DFT results

r²SCAN gives Y3(SeO3)4F (space group P63) an Y 4d electron count per atom (filled states) of 1.1, an occupied Y 4d band center relative to the valence band maximum of -3.11 eV, a Se 4p electron count per atom (filled states) of 2.1, an occupied Se 4p band center relative to the valence band maximum of -4.34 eV, an O 2p electron count per atom (filled states) of 4.9 and an occupied O 2p band center relative to the valence band maximum of -2.18 eV.

r²SCAN predicts that tetragonal scandium rhodium palladium phosphide (Sc$_{3}$Rh$_{5}$Pd$_{2}$P$_{2}$) (space group I4/mmm) has a Sc 3d electron count per atom (filled states) of 1.8, a scandium 3d band centre (filled states only, Fermi level at zero) of -2.41 eV, a Rh 4d electron count per atom (filled states) of 8.2, a rhodium 4d band centre (filled states only, Fermi level at zero) of -2.80 eV, a Pd 4d electron count per atom (filled states) of 9.3 and a palladium 4d band centre (filled states only, Fermi level at zero) of -2.75 eV.

r²SCAN+U+rVV10 predicts that rhombohedral CrCl3 (space group R-3) has a Cr 3d electron count per atom (filled states) of 4.5, an occupied Cr 3d band center relative to the valence band maximum of -2.22 eV, a Cl 3p electron count per atom (filled states) of 5.4 and an occupied Cl 3p band center relative to the valence band maximum of -2.27 eV.

r²SCAN gives CuIn2SeS3 (space group P1) a Cu 3d electron count per atom (filled states) of 9.5, a copper 3d band centre (filled states only, Fermi level at zero) of -2.23 eV, an In 5s electron count per atom (filled states) of 1.0, an indium 5s band centre (filled states only, Fermi level at zero) of -6.23 eV, an In 5p electron count per atom (filled states) of 1.5 and a Se 4p electron count per atom (filled states) of 4.5.

r²SCAN+U predicts that rhombohedral CoRh$_{2}$GeO$_{6}$ (space group R3) has a Ge 4p electron count per atom (filled states) of 0.9, an occupied Ge 4p band center relative to the valence band maximum of -6.21 eV, an O 2p electron count per atom (filled states) of 5.0 and an occupied O 2p band center relative to the valence band maximum of -4.51 eV.

r²SCAN+rVV10 predicts that rhombohedral cesium copper indium bromide (CsCuIn$_{2}$Br$_{8}$) (space group R$\bar{3}$) has a Cs 5p electron count per atom (filled states) of 6.0, an occupied Cs 5p band center relative to the valence band maximum of -8.26 eV, a Cu 3d electron count per atom (filled states) of 9.9, an occupied Cu 3d band center relative to the valence band maximum of -0.58 eV, an In 5s electron count per atom (filled states) of 0.9 and an occupied In 5s band center relative to the valence band maximum of -7.35 eV.

r²SCAN+rVV10 predicts that orthorhombic intermetallic K$_{4}$ZnBi$_{2}$ (space group C222$_{1}$) has a Bi 6p electron count per atom (filled states) of 4.6 and an occupied Bi 6p band center relative to the valence band maximum of -0.84 eV.

r²SCAN gives Sr2Pd3In (space group P63/mmc) a Pd 4d electron count per atom (filled states) of 9.5, a palladium 4d band centre (filled states only, Fermi level at zero) of -2.88 eV, an In 5s electron count per atom (filled states) of 1.4, an indium 5s band centre (filled states only, Fermi level at zero) of -5.73 eV, an In 5p electron count per atom (filled states) of 2.4 and an indium 5p band centre (filled states only, Fermi level at zero) of -2.59 eV.

r²SCAN+U+rVV10 predicts that Tl4MnCl6 (space group P4/mnc) has a Tl 6s electron count per atom (filled states) of 1.9, an occupied Tl 6s band center relative to the valence band maximum of -3.24 eV, a Tl 6p electron count per atom (filled states) of 0.8, a Mn 3d electron count per atom (filled states) of 5.2, an occupied Mn 3d band center relative to the valence band maximum of -2.80 eV and a Cl 3p electron count per atom (filled states) of 5.5.

r²SCAN predicts that rhombohedral intermetallic Y$_{3}$Cu$_{2}$Zn$_{7}$ (space group R$\bar{3}$m) has an Y 4d electron count per atom (filled states) of 2.6, an yttrium 4d band centre (filled states only, Fermi level at zero) of -1.95 eV, a Cu 3d electron count per atom (filled states) of 9.8, a copper 3d band centre (filled states only, Fermi level at zero) of -3.13 eV, a Zn 3d electron count per atom (filled states) of 10 and a zinc 3d band centre (filled states only, Fermi level at zero) of -7.39 eV.

r²SCAN gives tetragonal TiMnCo$_{2}$Pt$_{2}$Al$_{2}$ (space group P$\bar{4}$m2) a Pt 5d electron count per atom (filled states) of 8.9, a platinum 5d band centre (filled states only, Fermi level at zero) of -4.69 eV, an Al 3p electron count per atom (filled states) of 2.6 and an aluminum 3p band centre (filled states only, Fermi level at zero) of -4.05 eV.

r²SCAN predicts that LaZrS3 (space group Cmcm) has a La 5d electron count per atom (filled states) of 1.8, a La 4f electron count per atom (filled states) of 0.2, a lanthanum 4f band centre (filled states only, Fermi level at zero) of -2.95 eV, a Zr 4d electron count per atom (filled states) of 2.7, a S 3p electron count per atom (filled states) of 4.6 and a sulfur 3p band centre (filled states only, Fermi level at zero) of -4.44 eV.